We ran DFT (PBEsol) on AgSn4(101) (space group P4/nbm) (6.6 Å film) and found that its work function is 4.15 eV.

When the (101) surface of Nb5VW4 (space group P4/mmm) (9.4 Å film) is calculated with HISS, the work function is 3.83 eV.

When As2CuPd7(100) (space group I4/mmm) (7.9 Å film) is calculated with DFT (PBEsol), the work function is 4.75 eV.

When Ag3Ca2In2(001) (space group C2/m) (13.1 Å film) is calculated with DFT (PBEsol), the work function is 3.94 eV.

We ran r2SCAN meta-GGA on AuMg3Pd2Y3(10-10) (space group P-62m) (6.4 Å film) and found that its work function is 3.09 eV.

When InLi2Mg(110) (space group Fm-3m) (14.1 Å film) is calculated with r2SCAN meta-GGA, the work function is 3.80 eV.

When a (11-20)-cut slab of Mg3Pd (about 12 Å thick, with Cd for the outermost Mg) is calculated with DFT (PBEsol), the work function is 4.21 eV.

When Hf3PTe3(010) (space group P21/m) (5.7 Å film) is calculated with r²SCAN+SOC, the work function is 4.44 eV.

We ran HSE06 hybrid DFT on a (100)-cut slab of Al2AuGaLa (about 9 Å thick ({100} on the underlying tetragonal axes)) and found that its work function is 4.11 eV.

We ran HSE06 hybrid DFT on AuPt4(110) (space group I4/m) (13.3 Å film) and found that its work function is 5.31 eV.

We ran BEEF-vdW on the (010) surface of Ca2Fe2Ge2N (space group C2/m) (9.8 Å film) and found that its work function is 3.97 eV.

We ran HSE06 hybrid DFT on Ru6Ta5Zr(001) (space group P2/m) (20.4 Å film) and found that its work function is 4.80 eV.